| formula | symmetry | functional | computed band gap E_g [eV] |
|---|---|---|---|
| Be6Ga8AlSi6B3N24 | P1 | DFT-HSE06 | 5.81 |
| HfTiRu2 | P4/mmm | DFT-r2SCAN | 0.00 |